DFT results

## adsorbate-free Ru(0001), surface Ru atom (bonded to 9 Ru, and to 2 C of the adsorbate; 0.1 Å above the adsorbate-free surface's top heavy atom) beside the adsorbed product of the step Cu(acac)2 → Cu(acac)* + acac*, adsorption density 0.99 nm⁻²
r²SCAN ΔSCF on r²SCAN+rVV10 geometries results
remark: its lab check passed, but had no case like this; the product may have lower forms
core-level Ru 3d5/2 binding energy (from the Fermi level, calibrated to one measured line): 279.70 eV
core-level Ru 3d5/2 binding-energy shift (relative to the substrate's own line): -0.29 eV
initial-state part of the Ru 3d5/2 shift (relative to the substrate's own line): -0.30 eV
final-state (screening) part of the Ru 3d5/2 shift (relative to the substrate's own line): 0.01 eV